Calculations on SrMg₃I₈ (R3̄m) with r2SCAN+rVV10 yield an average volume of strontium atoms by Bader partitioning of 19.1 Å3, an average volume of magnesium atoms by Bader partitioning of 6.8 Å3 and an average volume of iodine atoms by Bader partitioning of 50.5 Å3.
With r2SCAN, we obtain for Ca₃LaIn₄ (P4/mmm) an average volume of calcium atoms by Bader partitioning of 15.5 Å3, an average volume of lanthanum atoms by Bader partitioning of 26.6 Å3 and an average volume of indium atoms by Bader partitioning of 39.6 Å3.